DFT results

Task: estimate the ωB97M-V//r²SCAN+rVV10 result for Ta(NMe2)5 adsorbed on β-Si3N4(0001) with 6.0 F and 6.0 NH per nm² (coverage 0.67 per nm², intact) (remark: not checked against measurements).
Answer: adsorption energy (negative if bound) -0.82 eV

Q: What does PBE0-D3(BJ) give for the gas-phase reaction Ta(OEt)5 + NH3 → Ta(NH2)(OEt)4 + EtOH (remark: not checked against measurements)?
A: The reaction enthalpy at 298 K is 46.7 kJ/mol and the reaction entropy at 298 K and 1 bar is 29 J/(mol K).

Q: What does PBE0-D3(BJ)//ωB97X-D3(BJ) give for gaseous ZrCp(OH) (name: (cyclopentadienyl)(hydroxo)zirconium) (remark: the singlet is spin-contaminated, so the true gap is probably about twice this)?
A: The electronic energy of the singlet relative to the triplet is 0.15 eV.

Q: What does r2SCAN meta-GGA give for interstitial H in amorphous InGaZnO4 of low density (5.53 g/cm³) (mean over O sites bonded to 2 In + 1 Ga + 1 Zn) (remark: a learned potential made the glass; not checked against measurements)?
A: The energy relative to the average O site (charge +1) is 0.15 eV.

Task: estimate the PW6B95-D3(BJ)//ωB97X-D3(BJ) result for the gas-phase protolysis TiF4 + N2H4 → Ti(NH2NH)F3 + HF (remark: the same calculation in ωB97M-V missed its lab check on activation energies; the saddle lies below the separated products).
Answer: activation enthalpy at 298 K (from separated reactants, singlet path) 31.9 kJ/mol

Task: estimate the rev-vdW-DF2 result for H2O2 adsorbed on bare Co(0001) (coverage 1.19 per nm², intact) (remark: at best metastable, as a reacted form is lower in r2SCAN+rVV10).
Answer: shortest bond from adsorbate O to surface Co 2.10 Å

Q: What does rev-vdW-DF2 on r²SCAN+rVV10 geometries give for one Ca atom on suspended single-layer 1H-WS2 with two adjacent S2 double vacancies, each an empty column (remark: not checked against measurements; assumes that the spin changes freely)?
A: The barrier to pass through the sheet from where it lands is 4.39 eV.

Task: estimate the rev-vdW-DF2 result for NO adsorbed on Al/Ir-terminated IrAl(110) (simulation cell of 1.02 nm² in the surface plane) (remark: at best metastable in rev-vdW-DF2).
Answer: work function (13.7 per nm²) 6.65 eV and mean Bader charge per adsorbate (13.7 per nm²) -0.57 e